When an ordered monolayer of the amine C4H11N (R-NH2 → RNH2*, R = butyl) on adsorbate-free Cu(100) surface (packing density 3.94 molecules/nm², 1 per supercell) is calculated with optB88-vdW on rev-vdW-DF2 geometries (remark: this kind of calculation missed its lab check; such changes were mostly too negative; noisy by about 0.05 eV), the WF shift vs. uncoated substrate is -2.36 eV.